DFT results

Task: estimate the r2SCAN+rVV10 result for orthorhombic perovskite cesium calcium iodide.
Answer: ρ_calc 4.13 g cm⁻³, formation energy ΔE_cp relative to the most competing phases 15 meV atom⁻¹ and cohesive energy E_c 3.31 eV atom⁻¹
Measurements on it find a density of 4.1 g/cm³ (single crystal).

Task: estimate the r2SCAN result for cubic Cd1 Pt1 Ti6 (space group Pm-3).
Answer: ρ_calc 7.43 g cm⁻³, cohesive energy E_c 4.68 eV atom⁻¹ and electronic density of states at the Fermi level N(E_F) 1.01 per eV per atom